We ran ωB97X-D3(BJ) on the exchange reaction RhCl(CO)2(g) + BBr3(g) → RhBr(CO)2(g) + BBr2Cl(g) and found that its Rh–Cl interatomic distance for the bond that reacts in the first reactant is 2.24 Å, its Mayer bond order (MBO) of the reactive Rh–Cl bond in the first reactant is 0.84, its Hirshfeld charge q_Rh in reactant 1 is 0.27 e, its bond distance d(B–Br) (reactant 2, reacting bond) is 1.89 Å, its Mayer bond index for the B-Br bond that reacts in the second reactant is 1.38 and its q_Hirshfeld(B) in reactant 2 is 0.09 e.

We ran ωB97X-D3(BJ) on the post-reaction complex for the gas-phase ligand metathesis RhH2Cl + SiH4 → RhH3 + SiH3Cl (singlet) and found that its length of the Rh–Cl bond that is cleaved in the reaction is 3.94 Å, its Mayer bond order of the reaction's scissile Rh–Cl bond is 0.02, its length of the Si–H bond that is cleaved in the reaction is 2.60 Å, its Mayer bond order of the reaction's scissile Si–H bond is 0.04, its Rh–H distance (bond formed in the reaction) is 1.51 Å and its Rh–H Mayer BO (bond made in the reaction) is 0.92.